DFT results

Within transition-state theory on r2SCAN+rVV10, the reaction O-H* + Hf(NMe2)4 → O-Hf(NMe2)3* + HNMe2 (Hf(NMe2)4 = tetrakis(dimethylamido)hafnium) at a full inhibitor layer of butyltrihydroxysilane (bound by Si(nBu)(OH)3 + OH* → SiC4H11O3* + H2O; 4.2 per nm²), less one molecule per cell, on non-crystalline HfO2 with 6.7 surface OH groups per square nanometer (lateral cell area 1.19 nm², under 10 Pa of gas) (remark: not checked against measurements; one patch of a glass that a learned potential made; the inhibitors move aside, over an unknown barrier; the reference layer relaxed to a lower form; with estimated vibrations) is found to have a log10 of the pre-exponential factor for the reaction from the adsorbed state in s⁻¹ at 250 °C of 9.9 and a log10 of the forward rate constant from the adsorbed state (s⁻¹) at 250 °C of -18.6.